With PBEsol, we obtain for antipolar orthorhombic Pbca HfO2 with cation fractions of 3.12% magnesium and 6.25% niobium (zero stress, one Hf29Nb2MgO64 special quasirandom structure (SQS)) (remark: not checked against measurements) a shortest edge of the pseudocubic cell of 4.978 Å, a middle edge of the pseudocubic cell of 5.037 Å and a longest edge of the pseudocubic cell of 5.208 Å.

With r2SCAN, we obtain for polar orthorhombic (Pca21) HfO2 with Be on 3.12% of the cation sites and compensating vacancies on 1.56% of the O sites (clamped to the polar phase's (001) plane at 0% biaxial strain, in its own lowest orientation, one quasi-random Hf31BeO63 cell) (remark: not checked against measurements) a shortest edge of the pseudocubic cell of 5.045 Å, a middle edge of the pseudocubic cell of 5.047 Å and a longest edge of the pseudocubic cell of 5.248 Å.

With PBEsol, we obtain for antipolar o-Hf0.5Zr0.5O2 (Pbca) with 12.5% Ga cation substitution compensated by 3.12% vacancies on the O sublattice (in-plane cell vectors of the polar phase's (001) plane scaled by -2% biaxial strain, own orientation of lowest energy, one special quasi-random Hf14Zr14Ga4O62 cell) (remark: not checked against measurements) a shortest edge of the pseudocubic cell of 4.913 Å, a middle edge of the pseudocubic cell of 5.139 Å and a longest edge of the pseudocubic cell of 5.193 Å.

With r2SCAN+rVV10, we obtain for antipolar orthorhombic (Pbca) ZrO2 with N on 1.56% of the anion sites and H on 1.56% of the anion sites (stress-free, Zr32O62NH cell) (remark: not checked against measurements) a shortest edge of the pseudocubic cell of 5.034 Å, a middle edge of the pseudocubic cell of 5.092 Å and a longest edge of the pseudocubic cell of 5.258 Å.

With PBEsol, we obtain for antipolar o-Hf0.5Zr0.5O2 (Pbca) with 6.25% Ca cation substitution compensated by 3.12% vacancies on the O sublattice (in-plane cell vectors of the polar phase's (111) plane scaled by -2% biaxial strain, own orientation of lowest energy, one special quasi-random Hf15Zr15Ca2O62 cell) (remark: not checked against measurements) a shortest edge of the pseudocubic cell of 4.992 Å, a middle edge of the pseudocubic cell of 5.077 Å and a longest edge of the pseudocubic cell of 5.215 Å.

Calculations on polar orthorhombic HfO2 (space group 29) with cation-site Sc at 6.25% and compensating O vacancies on 1.56% of the O sublattice (in-plane cell vectors of the polar phase's (001) plane scaled by +2% biaxial strain, own orientation of lowest energy, one special quasi-random Hf30Sc2O63 cell) with r2SCAN (remark: not checked against measurements) yield a shortest edge of the pseudocubic cell of 4.978 Å, a middle edge of the pseudocubic cell of 5.130 Å and a longest edge of the pseudocubic cell of 5.345 Å.

Calculations on antipolar o-Hf0.5Zr0.5O2 (Pbca) with 3.12% Sr cation substitution compensated by 1.56% vacancies on the O sublattice (in-plane cell vectors of the polar phase's (111) plane scaled by +3% biaxial strain, own orientation of lowest energy, one special quasi-random Zr16Hf15SrO63 cell) with LDA (remark: not checked against measurements) yield a shortest edge of the pseudocubic cell of 5.060 Å, a middle edge of the pseudocubic cell of 5.096 Å and a longest edge of the pseudocubic cell of 5.269 Å.

With r2SCAN, we obtain for antipolar orthorhombic Pbca ZrO2 with cation fractions of 3.12% yttrium and 3.12% vanadium (zero stress, one Zr30YVO64 special quasirandom structure (SQS)) (remark: not checked against measurements) a shortest edge of the pseudocubic cell of 5.044 Å, a middle edge of the pseudocubic cell of 5.101 Å and a longest edge of the pseudocubic cell of 5.268 Å.

With r2SCAN+rVV10, we obtain for Ga-substituted m-phase Hf0.25Zr0.75O2 (P21/c) with a Ga cation fraction of 6.25% and a compensating O-vacancy fraction of 1.56% (zero stress, one Zr23Hf7Ga2O63 special quasirandom structure (SQS)) (remark: not checked against measurements) a shortest edge of the pseudocubic cell of 5.125 Å, a middle edge of the pseudocubic cell of 5.179 Å and a longest edge of the pseudocubic cell of 5.302 Å.

With r2SCAN+rVV10, we obtain for Hf0.5Zr0.5O2 in the tetragonal P42/nmc phase with 3.12% aluminum and 3.12% phosphorus substitution on the cation sublattice (zero stress, one Hf15Zr15AlPO64 special quasirandom structure (SQS)) (remark: not checked against measurements; the tetragonal cell is distorted, and is tetragonal only on average) a shortest edge of the pseudocubic cell of 5.055 Å, a middle edge of the pseudocubic cell of 5.056 Å and a longest edge of the pseudocubic cell of 5.191 Å.

Calculations on antipolar o-HfO2 (Pbca) with 6.25% Nd cation substitution compensated by 1.56% vacancies on the O sublattice (in-plane cell vectors of the polar phase's (111) plane scaled by 0% biaxial strain, own orientation of lowest energy, one special quasi-random Hf30Nd2O63 cell) with LDA (remark: not checked against measurements) yield a shortest edge of the pseudocubic cell of 4.978 Å, a middle edge of the pseudocubic cell of 5.035 Å and a longest edge of the pseudocubic cell of 5.200 Å.

With r2SCAN, we obtain for La-doped tetragonal (P42/nmc) Hf0.25Zr0.75O2 with La on 12.5% of cation sites and compensating vacancies on 3.12% of O sites (zero stress, one Zr21Hf7La4O62 special quasirandom structure (SQS)) (remark: not checked against measurements; the tetragonal cell is distorted, and is tetragonal only on average) a shortest edge of the pseudocubic cell of 5.178 Å, a middle edge of the pseudocubic cell of 5.194 Å and a longest edge of the pseudocubic cell of 5.197 Å.

Calculations on polar orthorhombic (Pca21) Hf0.5Zr0.5O2 with Sc on 12.5% of the cation sites and compensating vacancies on 3.12% of the O sites (clamped to the polar phase's (001) plane at -2% biaxial strain, in its own lowest orientation, one quasi-random Hf14Zr14Sc4O62 cell) with PBEsol (remark: not checked against measurements) yield a shortest edge of the pseudocubic cell of 4.937 Å, a middle edge of the pseudocubic cell of 5.105 Å and a longest edge of the pseudocubic cell of 5.245 Å.

With r2SCAN, we obtain for antipolar orthorhombic (Pbca) ZrO2 with Er on 6.25% of the cation sites and compensating vacancies on 1.56% of the O sites (clamped to the polar phase's (001) plane at +2% biaxial strain, in its own lowest orientation, one quasi-random Zr30Er2O63 cell) (remark: not checked against measurements) a shortest edge of the pseudocubic cell of 4.985 Å, a middle edge of the pseudocubic cell of 5.188 Å and a longest edge of the pseudocubic cell of 5.400 Å.

Calculations on tetragonal (P42/nmc) Hf0.5Zr0.5O2 with La on 9.38% of the cation sites and P on 9.38% of the cation sites (stress-free, one quasi-random Hf13Zr13La3P3O64 cell) with r2SCAN+rVV10 (remark: not checked against measurements; the tetragonal cell is distorted, and is tetragonal only on average) yield a shortest edge of the pseudocubic cell of 5.138 Å, a middle edge of the pseudocubic cell of 5.153 Å and a longest edge of the pseudocubic cell of 5.205 Å.

With r2SCAN+rVV10, we obtain for antipolar o-ZrO2 (Pbca) with 3.12% Be cation substitution compensated by 1.56% vacancies on the O sublattice (in-plane cell vectors of the polar phase's (111) plane scaled by +2% biaxial strain, own orientation of lowest energy, one special quasi-random Zr31BeO63 cell) (remark: not checked against measurements) a shortest edge of the pseudocubic cell of 5.089 Å, a middle edge of the pseudocubic cell of 5.129 Å and a longest edge of the pseudocubic cell of 5.317 Å.

Calculations on monoclinic (P21/c) ZrO2 with Y on 3.12% of the cation sites, Gd on 3.12% of the cation sites and compensating vacancies on 1.56% of the O sites (stress-free, one quasi-random Zr30YGdO63 cell) with HSE06 (remark: not checked against measurements) yield a shortest edge of the pseudocubic cell of 5.184 Å, a middle edge of the pseudocubic cell of 5.208 Å and a longest edge of the pseudocubic cell of 5.346 Å.

Calculations on polar orthorhombic (Pca21) HfO2 with Y on 12.5% of the cation sites and compensating vacancies on 3.12% of the O sites (clamped to the polar phase's (111) plane at 0% biaxial strain, in its own lowest orientation, one quasi-random Hf28Y4O62 cell) with PBEsol (remark: not checked against measurements) yield a shortest edge of the pseudocubic cell of 5.064 Å, a middle edge of the pseudocubic cell of 5.111 Å and a longest edge of the pseudocubic cell of 5.231 Å.

With LDA, we obtain for Hf0.5Zr0.5O2 in the tetragonal P42/nmc phase with 3.12% yttrium and 3.12% phosphorus substitution on the cation sublattice (zero stress, one Hf15Zr15YPO64 special quasirandom structure (SQS)) (remark: not checked against measurements) a shortest edge of the pseudocubic cell of 5.023 Å, a middle edge of the pseudocubic cell of 5.032 Å and a longest edge of the pseudocubic cell of 5.098 Å.

Calculations on monoclinic (P21/c) Hf0.75Zr0.25O2 with Ga on 12.5% of the cation sites and compensating vacancies on 3.12% of the O sites (stress-free, one quasi-random Hf21Zr7Ga4O62 cell) with r2SCAN+rVV10 (remark: not checked against measurements) yield a shortest edge of the pseudocubic cell of 5.107 Å, a middle edge of the pseudocubic cell of 5.111 Å and a longest edge of the pseudocubic cell of 5.311 Å.

Calculations on nitrogen- and hydrogen-codoped monoclinic HfO2, space group P21/c, with N on 3.12% and H on 3.12% of anion sites (no external stress, supercell composition Hf32O60N2H2) with r2SCAN (remark: not checked against measurements) yield a shortest edge of the pseudocubic cell of 5.123 Å, a middle edge of the pseudocubic cell of 5.173 Å and a longest edge of the pseudocubic cell of 5.300 Å.

With r2SCAN, we obtain for Na-doped tetragonal (P42/nmc) ZrO2 with Na on 6.25% of cation sites and compensating vacancies on 4.69% of O sites (zero stress, one Zr30Na2O61 special quasirandom structure (SQS)) (remark: not checked against measurements; the tetragonal cell has distorted in this method) a shortest edge of the pseudocubic cell of 5.112 Å, a middle edge of the pseudocubic cell of 5.118 Å and a longest edge of the pseudocubic cell of 5.176 Å.

With r2SCAN+rVV10, we obtain for antipolar o-ZrO2 (Pbca) doped with 3.12 cat.% V and with N on 1.56% of the anion sites (zero stress, one Zr31VO63N special quasirandom structure (SQS)) (remark: not checked against measurements) a shortest edge of the pseudocubic cell of 5.021 Å, a middle edge of the pseudocubic cell of 5.076 Å and a longest edge of the pseudocubic cell of 5.253 Å.

Calculations on non-polar orthorhombic (Pbcn) HfO2 with Mg on 3.12% of the cation sites and Mo on 3.12% of the cation sites (stress-free, one quasi-random Hf30MgMoO64 cell) with LDA (remark: not checked against measurements) yield a shortest edge of the pseudocubic cell of 4.869 Å, a middle edge of the pseudocubic cell of 5.139 Å and a longest edge of the pseudocubic cell of 5.640 Å.

With LDA, we obtain for antipolar orthorhombic Pbca Hf0.5Zr0.5O2 with cation fractions of 12.5% yttrium and 6.25% molybdenum (zero stress, one Hf13Zr13Y4Mo2O64 special quasirandom structure (SQS)) (remark: not checked against measurements) a shortest edge of the pseudocubic cell of 4.998 Å, a middle edge of the pseudocubic cell of 5.042 Å and a longest edge of the pseudocubic cell of 5.211 Å.

Calculations on Si/Ce co-doped orthorhombic Pbcn Hf0.5Zr0.5O2 with 3.12% Si and 3.12% Ce on the cation sites (zero stress, one Hf15Zr15SiCeO64 special quasirandom structure (SQS)) with PBEsol (remark: not checked against measurements) yield a shortest edge of the pseudocubic cell of 4.949 Å, a middle edge of the pseudocubic cell of 5.177 Å and a longest edge of the pseudocubic cell of 5.649 Å.

With LDA, we obtain for tetragonal (P42/nmc) Hf0.5Zr0.5O2 with Sc on 12.5% of the cation sites and Mo on 6.25% of the cation sites (stress-free, one quasi-random Hf13Zr13Sc4Mo2O64 cell) (remark: not checked against measurements) a shortest edge of the pseudocubic cell of 5.009 Å, a middle edge of the pseudocubic cell of 5.028 Å and a longest edge of the pseudocubic cell of 5.095 Å.

With r2SCAN+rVV10, we obtain for antipolar o-Hf0.5Zr0.5O2 (Pbca) with 12.5% Tm cation substitution compensated by 3.12% vacancies on the O sublattice (zero stress, one Hf14Zr14Tm4O62 special quasirandom structure (SQS)) (remark: not checked against measurements) a shortest edge of the pseudocubic cell of 5.055 Å, a middle edge of the pseudocubic cell of 5.119 Å and a longest edge of the pseudocubic cell of 5.252 Å.

With PBEsol, we obtain for Ba/Mo co-substituted ZrO2 (monoclinic, P21/c) with cation fractions of 3.12% and 3.12%, respectively (zero stress, one Zr30BaMoO64 special quasirandom structure (SQS)) (remark: not checked against measurements) a shortest edge of the pseudocubic cell of 5.145 Å, a middle edge of the pseudocubic cell of 5.234 Å and a longest edge of the pseudocubic cell of 5.283 Å.

With LDA, we obtain for anion-site Se-doped P21/c monoclinic Hf0.5Zr0.5O2 at 1.56% of anion sites (zero stress, one Hf16Zr16O63Se special quasirandom structure (SQS)) (remark: not checked against measurements) a shortest edge of the pseudocubic cell of 5.078 Å, a middle edge of the pseudocubic cell of 5.200 Å and a longest edge of the pseudocubic cell of 5.201 Å.

With r2SCAN, we obtain for polar orthorhombic (Pca21) Hf0.5Zr0.5O2 with Sn on 6.25% of the cation sites (clamped to the polar phase's (001) plane at 0% biaxial strain, in its own lowest orientation, one quasi-random Hf15Zr15Sn2O64 cell) (remark: not checked against measurements) a shortest edge of the pseudocubic cell of 5.047 Å, a middle edge of the pseudocubic cell of 5.081 Å and a longest edge of the pseudocubic cell of 5.275 Å.

With LDA, we obtain for polar orthorhombic HfO2 (space group 29) with cation-site Sc at 12.5% and compensating O vacancies on 3.12% of the O sublattice (in-plane cell vectors of the polar phase's (001) plane scaled by 0% biaxial strain, own orientation of lowest energy, one special quasi-random Hf28Sc4O62 cell) (remark: not checked against measurements) a shortest edge of the pseudocubic cell of 4.986 Å, a middle edge of the pseudocubic cell of 5.008 Å and a longest edge of the pseudocubic cell of 5.154 Å.